Computed values

[r²SCAN-D4//ωB97X-D3(BJ)] homogeneous gas reaction in which Ta(CH3)3Cl2 and SiH2Cl2 swap ligands to yield Ta(CH3)2Cl3 and SiH2ClCH3 (remark: not checked against measurements): activation enthalpy at 298 K (from separated reactants, singlet path) = 138.1 kJ/mol
[PBE0-D3(BJ)/SMD//B3LYP-D4 with no outer waters] aqueous half-reaction [MoOF4(OH)]⁻ + H⁺ + e⁻ ⇌ [MoOF4(H2O)]⁻ (remark: the same calculation in ωB97M-V/SMD missed its lab check; the method's mean absolute error on like measurements is 0.38 V): standard reduction potential vs SHE = 0.80 V
[DFT-HSE06] Si2N2O (disilicon dinitride oxide) [Cmc21, no. 36], B on the Si site, charge 0, spin 1/2, about C1 symmetry, nucleus: N with 3 Si at 1.71 to 1.75 Å, 2.83 Å from the atom with the most spin: isotropic ¹⁴N hyperfine coupling a = 3.57 MHz, axial ¹⁴N hyperfine coupling b (A∥ = a + 2b) = 1.84 MHz, quadrupole coupling eQVzz/h of ¹⁴N = -2.18 MHz, field-gradient asymmetry η = 0.16, net spin on the atom (in its Voronoi cell) = 0.031 electrons, net s spin on the atom (in its PAW sphere) = 0.002 electrons
[r²SCAN+rVV10] chlorinated (-111)-oriented slab of monoclinic HfO2 with 9.2 × 10¹⁴ chlorine atoms per cm², reaction Hf* + 4 Cl* + 4 HBr(g) → Hf vacancy + HfBr4(g) + 4 HCl(g) at a top Hf atom (originally bonded to 4 O and 3 Cl), periodic surface cell, 1.31 nm² in area (remark: this method missed its lab check on which materials etch; includes the strain of a crowded layer; may include a rearrangement of the surface): overall reaction energy per atom removed = 1.51 eV
[LAK on r²SCAN geometries] amorphous phase of InGaZnO4 (270 K/ps quench), O atom (bonded to 1 In, 1 Ga and 1 Zn; 4.00 Å from the defect) at an O vacancy (charge 0; the missing O was bonded to 2 In and 2 Zn; nearest metals Zn at 1.7 Å, In at 1.9 Å, In at 2.1 Å, Zn at 2.6 Å and Zn at 3.2 Å) (remark: such values missed their lab check; a learned potential made the glass): quadrupole coupling C_Q of ¹⁷O = 4.50 MHz
[DFT-PBEsol] Ti on the Si site at the (101) twin boundary in C54 TiSi2, one antisite atom per 0.80 nm², with a the shortest axis and c the longest (remark: not checked against measurements): Rice-Wang change in the work of separation per antisite atom (negative if embrittling) (antisite atom at its most stable site on either fracture surface) = -0.85 eV
[DFT-r2SCAN] Mo (molybdenum) [Im-3m, no. 229], tensile axis ∥ [100], all other σij = 0: transverse strain (perpendicular to the load and to [010], at 15% tensile strain) = -4.2 %
[DFT-r2SCAN] the bcc W(110) / 7 atomic planes of Ti-terminated rock-salt TiN(111) / bcc W(110) junction, listed from the bottom up, matched at 10:9:10 surface cells, strained by up to 1.3%, close-packed rows parallel (remark: an idealized interface): interlayer spacing (between the TiN and the upper W) = 2.35 Å, shortest N-W distance (between the TiN and the upper W) = 3.58 Å, shortest Ti-W distance (between the TiN and the upper W) = 2.72 Å
[r²SCAN with HSE06 band edges + a polaron self-interaction correction] tetragonal PbTiO3 [P4mm], F on O's site, on the 1b site with 1 Ti neighbours at a mean 1.76 Å, in the growth that favours it most, with chemical potentials relative to the elements of -3.84 eV for F and -2.69 eV for O (remark: not checked against measurements): formation energy with Fermi level at valence band top (charge 0) = 1.08 eV
[DFT-r2SCAN] fluorite-type nickel disilicide, Y on the Ni site (remark: not checked against measurements): relaxation volume = 23.4 Å³, slope of the formation energy with tensile biaxial strain in the (001) plane = -145 meV/%, slope of the formation energy with tensile strain under uniaxial stress along [100] = -43 meV/%
[rev-vdW-DF2] cluster of 2 Co atoms on adsorbate-free Si(100) in the p(2×2) buckled-dimer reconstruction, minimum-energy configuration found, non-reacted with the surface (remark: the same calculation in r2SCAN+rVV10 missed its lab check; an atom lies within the surface; the flat form isn't level): binding energy per atom against isolated adatoms (positive if bound) = -0.08 eV, energy to detach one atom as an isolated adatom = -0.15 eV, energy per atom relative to the bulk metal = 0.91 eV, binding energy per atom against free atoms (positive if bound) = 4.26 eV
[PW6B95-D3(BJ)//ωB97X-D3(BJ)] bimolecular oxidative-addition reaction between IrCl(CO)3(g) and Si2H6(g) producing Ir(SiH3)2Cl(CO)3(g) (remark: the same calculation in ωB97M-V missed its lab check on activation energies): activation enthalpy at 298 K (from separated reactants, singlet path) = 38.9 kJ/mol
[transition-state theory on r²SCAN+rVV10] pristine W(110), bis(cyclopentadienyl)dihydridomolybdenum adsorbed on a full inhibitor layer of aniline (bound by aniline → C6H6N* + ½ H2; 2.0 per nm²), 1.48 nm² of surface per supercell (remark: not checked against measurements; with estimated vibrations): Arrhenius activation energy of molecular desorption (250 °C) = 1.48 eV, log10 of the prefactor of molecular desorption in s⁻¹ (250 °C) = 17.9, log10 of the rate constant of molecular desorption in s⁻¹ (150 °C) = 0.2, log10 of the rate constant of molecular desorption in s⁻¹ (250 °C) = 3.6, log10 of the rate constant of molecular desorption in s⁻¹ (350 °C) = 5.9
[rev-vdW-DF2] a 5-layer stack of BN in Ab Ca Ac Ca Ab stacking, sites lettered from the bottom, anions in capitals (remark: not checked against measurements): spacing between the facing atomic planes of layers 1 and 2 (from the bottom) = 3.269 Å, spacing between the facing atomic planes of layers 2 and 3 (from the bottom) = 3.271 Å, spacing between the facing atomic planes of layers 3 and 4 (from the bottom) = 3.271 Å, spacing between the facing atomic planes of layers 4 and 5 (from the bottom) = 3.269 Å
[transition-state theory on r²SCAN+rVV10] amorphous Ta2O5 with 4.7 OH per nm², reaction O-H* + RuCpEt(CO)2 → O-Ru(C5H5)(CO)2* + C2H6 (RuCpEt(CO)2 = dicarbonyl(cyclopentadienyl)(ethyl)ruthenium), 1.27 nm² cell, gas at 10 Pa (remark: not checked against measurements; one patch of a glass that a learned potential made; the slab has a lower form): Arrhenius activation energy of desorption of the gaseous product (250 °C) = 0.15 eV, log10 of the prefactor of desorption of the gaseous product in s⁻¹ (250 °C) = 14.0, log10 of the rate constant of desorption of the gaseous product in s⁻¹ (250 °C) = 12.5
[rev-vdW-DF2] reaction of adsorbed cyclo[C(CC)CHCHC(CH2)CHCH] with adsorbed O to adsorbed cyclo[C(CC)CHCHC(CH)CHCH] and OH on Ru(0001): C-H distance in the transition state (breaking bond) = 1.48 Å, H-O distance in the transition state (forming bond) = 1.25 Å, magnitude of the transition state's imaginary frequency (rigid slab) = 1574 cm-1, net Bader charge on the adsorbate in the transition state = -1.93 e, zero-point correction to the forward barrier = -0.17 eV
[HSE06 on r²SCAN geometries] amorphous In-Ga-Zn oxide (In:Ga:Zn = 3:1:2), O atom (bonded to 2 In and 1 Ga; 3.32 Å from the defect) at interstitial H (charge +1; as a hydroxyl; nearest metals Zn at 2.4 Å, In at 2.5 Å, Ga at 2.6 Å, Ga at 2.9 Å and In at 2.9 Å) (remark: such values missed their lab check; a learned potential made the glass; includes a lasting rearrangement of the glass): quadrupole coupling C_Q of ¹⁷O = 5.06 MHz
[HSE06+rVV10 on r²SCAN+rVV10 geometries] one Mg atom on defect-free freestanding single-layer 1T-PtSe2 (remark: the same calculation in r2SCAN+rVV10 missed its lab check; may not be converged): binding energy (at its deepest site, against the free atom, positive if bound) = 1.57 eV, energy relative to the free atom (at the transition state for passing through) = 0.20 eV
[HSE06 band edges on the r²SCAN+rVV10 line-up] W/o-Hf0.5Zr0.5O2/W stack in short circuit ((001)-oriented Pca2_1 film, (110)-oriented metal), 8 cation planes thick, ordered alloy, bcc W strained to fit the film, abrupt single-domain model, polarization counted from cubic fluorite, with Nb in place of all the outermost cations and 1/2 O added for each outermost cation at its top interface, polarized away from the top interface (remark: this method missed its lab check): electron barrier (interface that the polarization points away from) = 2.14 eV, electron barrier (interface that the polarization points toward) = 2.35 eV, hole barrier (interface that the polarization points away from) = 3.64 eV, hole barrier (interface that the polarization points toward) = 3.44 eV
[ωB97M-V/SMD//B3LYP-D4 with 12 explicit outer waters] reduction half-reaction [Ce(OH)3(H2O)4]⁺ + H⁺ + e⁻ ⇌ [Ce(OH)2(H2O)5]⁺ in aqueous solution (remark: the method's mean absolute error on like measurements is 0.19 V): standard reduction potential vs SHE = 1.46 V
[HISS] β-gallia [C2/m, no. 12], Ag on the Ga site, Ga site, CN = 6 (O), d_avg = 2.00 Å, M = 1 μB (q = +1), 2 μB (q = 0) (remark: such values missed their lab check): relaxation energy (charge +1, from the geometry of charge 0) = 1.01 eV, Huang Rhys factor (charge +1, from the geometry of charge 0) = 20, effective phonon energy (charge +1, along the +1/0 configuration coordinate) = 43 meV, relaxation energy (charge 0, from the geometry of charge +1) = 1.19 eV, Huang Rhys factor (charge 0, from the geometry of charge +1) = 25, effective phonon energy (charge 0, along the +1/0 configuration coordinate) = 42 meV
[transition-state theory with Eckart tunneling on PW6B95-D3(BJ)//ωB97X-D3(BJ) (ωB97X-V for some structures)] bimolecular oxidative-addition reaction between Ru(C6H6)(g) and CH3OH(g) producing RuH(C6H6)(CH3O)(g) (remark: the same calculation in ωB97M-V missed its lab check on rates; needs a change of spin, so may be far slower; may be far slower at low pressure): log10 of the rate constant in cm³ molecule⁻¹ s⁻¹ (100 °C, singlet path, high-pressure limit) = -15.2, log10 of the rate constant in cm³ molecule⁻¹ s⁻¹ (200 °C, singlet path, high-pressure limit) = -15.1, log10 of the rate constant in cm³ molecule⁻¹ s⁻¹ (300 °C, singlet path, high-pressure limit) = -15.0, log10 of the rate constant in cm³ molecule⁻¹ s⁻¹ (400 °C, singlet path, high-pressure limit) = -15.0
[RPBE + harmonic transition-state theory on rescaled r²SCAN geometries and vibrations] ZrN (zirconium(III) nitride) [Fm-3m, no. 225], diffusion of interstitial H, over-barrier hopping only (remark: not checked against measurements): log10 of the diffusivity in m²/s (100 °C) = -22.0, log10 of the diffusivity in m²/s (400 °C) = -14.6, log10 of the diffusivity in m²/s (800 °C) = -11.2, activation energy of diffusion (Arrhenius slope at 400 °C) = 1.23 eV, log10 of the diffusion prefactor D0 in m²/s (400 °C) = -5.4
[RPBE//rev-vdW-DF2] CNC(CH2)NC* dissociation into CH2CNC* and CN* on the Co/Si-terminated CoSi(100) surface (remark: not checked against measurements): reaction energy (each species adsorbed separately) = 0.25 eV